With r²SCAN+rVV10, we obtain for a Na(110)/PrBr<sub>3</sub>(10-10) junction a d<sub>min</sub> (film–substrate) of 2.85 Å and an interface dipole potential of -0.734 eV. Calculations on an Ir<sub>3</sub>Ge<sub>7</sub>(110)/trigonal SiO<sub>2</sub>(01-11) junction with r²SCAN+rVV10 yield a d<sub>min</sub> (film–substrate) of 1.79 Å. Calculations on a SrPd<sub>5</sub>(0001)/Al<sub>2</sub>Ge<sub>2</sub>O<sub>7</sub>(11-1) junction with r²SCAN+rVV10 yield a d<sub>min</sub> (film–substrate) of 2.15 Å. With r²SCAN+rVV10, we obtain for a ThP(100)/Na<sub>2</sub>PtO<sub>2</sub>(001) junction, coincidence cell 2 a d<sub>min</sub> (film–substrate) of 2.12 Å and an interface dipole potential of 1.39 eV. Calculations on Pnma ThS2(011) on Fd-3m C(110), fit 2 with r²SCAN+rVV10 yield a d<sub>min</sub> (film–substrate) of 1.84 Å. Calculations on a ZrIr<sub>3</sub>(110)/cubic LaAlO<sub>3</sub>(110) junction with r²SCAN+rVV10 yield a d<sub>min</sub> (film–substrate) of 2.05 Å and an interface dipole potential of 0.190 eV. Calculations on a PaN(111)/YPO<sub>4</sub>(100) junction with r²SCAN+rVV10 yield a d<sub>min</sub> (film–substrate) of 2.35 Å and an interface dipole potential of -0.297 eV. With r²SCAN+rVV10, we obtain for I4/mmm TaNi2(001) on I-42d AgGaS2(110) a d<sub>min</sub> (film–substrate) of 2.24 Å and an interface dipole potential of 0.591 eV. Calculations on a Pt<sub>2</sub>Si(112)/CdP<sub>2</sub>(100) junction with r²SCAN+rVV10 yield a d<sub>min</sub> (film–substrate) of 2.31 Å and an interface dipole potential of 1.21 eV. With r²SCAN+rVV10, we obtain for a Pt<sub>3</sub>Te<sub>4</sub>(0001)/SrSb<sub>2</sub>O<sub>6</sub>(10-11) junction a d<sub>min</sub> (film–substrate) of 2.97 Å and an interface dipole potential of -0.617 eV. With r²SCAN+rVV10, we obtain for a CoAl(110)/KSmS<sub>2</sub>(0001) junction, coincidence cell 2 a d<sub>min</sub> (film–substrate) of 3.21 Å and an interface dipole potential of 2.62 eV. With r²SCAN+rVV10, we obtain for Pm-3n Mo3Ge(100) on Pnnm RuSb2(101) a d<sub>min</sub> (film–substrate) of 2.64 Å and an interface dipole potential of -0.802 eV. Calculations on a TmMg(110)/Nb<sub>2</sub>O<sub>5</sub>(100) junction with r²SCAN+rVV10 yield a d<sub>min</sub> (film–substrate) of 1.96 Å and an interface dipole potential of -1.42 eV. Calculations on a Ho(10-10)/FeS<sub>2</sub>(100) junction with r²SCAN+rVV10 yield a d<sub>min</sub> (film–substrate) of 2.55 Å and an interface dipole potential of -1.23 eV. Calculations on a fcc Pt(111)/monoclinic PrCuS2(001) stack with r²SCAN+rVV10 yield a d<sub>min</sub> (film–substrate) of 2.22 Å and an interface dipole potential of 0.899 eV. Calculations on a Gd<sub>2</sub>BiO<sub>2</sub>(001)/LiF(100) junction with r²SCAN+rVV10 yield a d<sub>min</sub> (film–substrate) of 3.39 Å and an interface dipole potential of 0.233 eV.